Crystal & Space group & System & Method & Remark & Result \\
\hline
SrTiO3(001) (tetragonal, SrO-terminated), bare before adsorption of 7.4 HCl per nm² & - & removal of one surface atom as H2O(g), 1.21 nm² cell & r²SCAN+rVV10 & not checked against measurements; a rebuilt layer, which a real surface needn't reach; an upper bound & removal energy (at the easiest site found, with any ligands taken from the surface) 1.08 eV \\
non-crystalline In-Ga oxide of metal composition In:Ga = 1:1 & - & O atom (neighbours In at 2.07 Å (which has 6 O), In at 2.16 Å (6 O), In at 2.19 Å (5 O), In at 2.21 Å (5 O)), defect-free, quenched sample 7, 1 eV broadening, energy scale calibrated to ZnO's measured peak & LAK with a full core hole on r²SCAN geometries & not checked against measurements; a learned potential made the glass & peak cross-section of the O K-edge absorption (1st of 2 peaks) 1.10 Mb; peak cross-section of the O K-edge absorption (2nd of 2 peaks) 0.76 Mb \\
gaseous TaO2F & - & name: fluorodioxotantalum & binary-encounter-Bethe (BEB) theory on G0W0 levels//ωB97X-D3(BJ) & not checked against measurements & peak total electron-impact ionization cross section 8.96 Å²; electron energy at the peak of the ionization cross section 94 eV \\
3C-carborundum & F-43m, cubic & H_i-H_i, 3C polytype, charge 0, Cs symmetry, local vibrational mode: the 2nd highest of 5, mainly a stretch of Si-H & r²SCAN & - & harmonic wavenumber 2262 cm-1; harmonic wavenumber (D in place of H at both of the defect's H) 1621 cm-1; harmonic wavenumber (³⁰Si in place of ²⁸Si at a Si 1.47 Å from the defect's H) 2261 cm-1 \\
otherwise H-terminated Ge(001)-(2×1) & - & reaction SnH3* + H* → SnH2* + H2(g) (elimination from an adsorbed fragment; the group's H leaves with the other site's H) at the two atoms of one dimer (Ge-SnH3 and Ge-H), 2.56 nm² cell & transition-state theory on r²SCAN+rVV10 & not checked against measurements & log10 of the rate constant of crossing the barrier in s⁻¹ (300 °C) -0.7; log10 of the rate constant of crossing the barrier in s⁻¹ (400 °C) 1.5; log10 of the rate constant of crossing the barrier in s⁻¹ (500 °C) 3.1 \\
anatase titanium(IV) oxide & - & Ni_Ti, charge -1, spin 1/2, about D2d symmetry, nucleus: Ni with 6 O at 1.85 to 1.99 Å, part of the defect and with the most spin & r²SCAN on HSE06 geometries & not checked against measurements & quadrupole coupling eQVzz/h of ⁶¹Ni 28.2 MHz \\
S-adsorbed Mo(211) (θ = 12.4 S/nm², initially adsorbate-free surface) & - & 0.97 nm² cell & r²SCAN+rVV10 & a rebuilt layer, which a real surface needn't reach; r2SCAN+rVV10's magnetism here may be an artefact & mean Bader charge (added S bonded to 4 Mo) -0.80 e; mean S-Mo bond length (added S bonded to 4 Mo) 2.457 Å \\
aqueous cleavage of the Si-Sb bond of Si(OH)3-SbH2 (a cluster model of antimony-doped silicon) by water & - & 3 further explicit waters, in pure water, associative path & B3LYP-D4/C-PCM & this method missed its lab check & Gibbs energy rise at 25 °C (between the two points that set ωB97M-V's barrier) 75.7 kJ/mol \\
otherwise H-terminated Si(001)-2×1 & - & band of the antisymmetric Ge-H stretch of GeH3 bonded to Si (mixed with the antisymmetric Ge-H stretch of GeH3 bonded to Ge; 2 modes per cell) at the reacting site after the step Ge2H6(g) → GeH3* + GeH3* (at the two atoms of one dimer (bare Si and bare Ge)), 2.4 nm² cell & r²SCAN+rVV10 & the product may have lower forms & harmonic wavenumber (intensity-weighted mean) 2134 cm-1; anharmonic wavenumber (Morse estimate) 2056 cm-1; harmonic wavenumber with D in place of H 1521 cm-1 \\
GaP (F-43m) with Te replacing 3.12% of the P atoms (7.7×10²⁰ cm⁻³) & - & periodic array of neutral dopants, at the undoped r2SCAN lattice, no spin-orbit coupling & r²SCAN & the same calculation in HSE06 missed its lab check & optical effective mass (undoped host with as many electrons in rigid bands) 0.420 m_e; unscreened plasma energy (undoped host with as many electrons in rigid bands) 1.59 eV \\
amorphous Al2SiO5 & - & reaction Al-O + H2 → Al-H + H-O of one molecule with one Al-O bond, lowest found in a search over such bonds & r²SCAN+rVV10 & barely checked against measurements; a learned potential made the glass; probably about 0.2 eV too low, to judge by coupled cluster on molecules; the search is unsure in glasses with a metal & transition-state energy (relative to the free gas and the empty glass) 0.65 eV \\
rocksalt MgO with 8 Mg replaced by Be in a supercell of 16 formula units & - & lowest arrangement found, stress-free, space group I41/a, pseudocubic axes a ≤ b ≤ c & PBEsol on r²SCAN+rVV10 geometries & this method missed its lab check; the rock-salt cell is probably only metastable; the rock-salt cell is far from its ideal form & optical permittivity along a 3.01; optical permittivity along b 2.99; optical permittivity along c 2.99 \\
cubic cadmium(II) telluride & F-43m, cubic & in shear on (110) along [001], other stresses relaxed & GGA-PBEsol & not checked against measurements & engineering shear strain at the peak stress 24.5 % \\
amorphous In-Ga-Zn-O (In:Ga:Zn = 1:2:1) & - & O atom (bonded to 1 In, 1 Ga and 2 Zn; to 1 In, 1 Ga and 1 Zn without the defect; 3.98 Å from the defect) at interstitial H (charge +1; as a hydroxyl; nearest metals Ga at 2.5 Å, Ga at 2.5 Å, Zn at 2.9 Å, In at 3.0 Å and In at 3.9 Å) & r²SCAN & not checked against measurements; a learned potential made the glass; without the cell's charged background, about 0.2 eV higher per unit of positive charge; with the core hole its sign may differ & initial-state O 1s binding-energy shift (relative to its element's mean in the defect-free film) 0.49 eV; initial-state O 1s binding-energy shift (relative to the same atom without the defect) 0.60 eV \\
CCCC on (010)-oriented ScSi with a mixed Sc/Si terminating layer (crystal axes chosen so that c < a < b) & - & - & optB88-vdW//rev-vdW-DF2 & the same calculation in rev-vdW-DF2 missed its lab check & formation energy (against CH4(g) and H2(g)) 6.47 eV \\
Me-amd adsorbed on Si-terminated NiSi2(111) precovered with 15.6 Si per nm² & - & 1.15 nm² cell, Me-amd: N,N'-dimethylacetamidinate & optB88-vdW//rev-vdW-DF2 & the same calculation in rev-vdW-DF2 missed its lab check on clean surfaces; the surface itself rearranges; the layer rearranges into a lower form than its reference & formation energy (against CH4(g), NH3(g) and H2(g)) 2.41 eV \\